First-principles data

Compound & Space group & Functional & Result \\
\hline
Ni5Pt6Zn & Cmmm & r2SCAN meta-GGA & states at Fermi level with spin-orbit coupling 0.82 per eV per atom; cohesive energy with spin-orbit coupling 4.79 eV/atom \\
Rh7Ir3 & C2/m & r2SCAN meta-GGA & states at Fermi level with spin-orbit coupling 1.13 per eV per atom; cohesive energy with spin-orbit coupling 5.62 eV/atom \\
AgIn4Sn & Fddd & r2SCAN meta-GGA & states at Fermi level with spin-orbit coupling 0.42 per eV per atom \\
Nd₃Os & #62 & r2SCAN meta-GGA & states at Fermi level with spin-orbit coupling 0.86 per eV per atom \\
Ba₂SrBiO₅ & #36 & r2SCAN meta-GGA & states at Fermi level with spin-orbit coupling 0.09 per eV per atom \\
AcScRuO₆ & #149 & r2SCAN meta-GGA & states at Fermi level with spin-orbit coupling 0.51 per eV per atom \\
TiAu6Al & C2/m & r2SCAN meta-GGA & states at Fermi level with spin-orbit coupling 0.30 per eV per atom \\
Ca8ZnSn2 & C2/m & r2SCAN meta-GGA & states at Fermi level with spin-orbit coupling 0.41 per eV per atom \\
SrSbF & #11 & r2SCAN+rVV10 & states at Fermi level with spin-orbit coupling 0.13 per eV per atom \\
Sr₂Mg₁₂Sn₇ & #174 & r2SCAN meta-GGA & states at Fermi level with spin-orbit coupling 0.17 per eV per atom \\
Ca₂LaAu₂ & #59 & r2SCAN meta-GGA & states at Fermi level with spin-orbit coupling 0.78 per eV per atom \\
Pd2SbTe3 & P-3m1 & r2SCAN meta-GGA & states at Fermi level with spin-orbit coupling 0.46 per eV per atom \\